DFT results

Calculations on TlCu3O2 [P-3m1] with TASK yield a hole conductivity effective mass (directional harmonic mean) of 1.234 m0. With WC, we obtain for Y4AuZn [P4/mmm, no. 123] a formation enthalpy of -0.4 eV/atom. With r2SCAN meta-GGA, we obtain for AlGaAs2O8 [I-4m2, no. 119] a formation enthalpy of -1.7 eV/atom. With DFT-LDA, we obtain for CuGaSn [P4/nmm, no. 129] a formation enthalpy of 0.0 eV/atom. With rev-vdW-DF2, we obtain for Ti2Ta3WC3 [P3m1] an average DOS within approximately ±0.2 eV of the Fermi level of 0.644 states/eV per atom. Calculations on Ag5Sn [P-62m] with r2SCAN meta-GGA yield an atomic volume of 18 Å³ per atom. Calculations on KZn2BO3Br2 [R32, no. 155] with SevenNet-0 (machine-learned potential) yield an atomic volume of 23 Å³ per atom. Calculations on TiNBr [R-3m, no. 166] (-2% uniaxial strain along [11-20]) with DD-RSH-CAM yield a calculated lowest direct bandgap of 2.746 eV.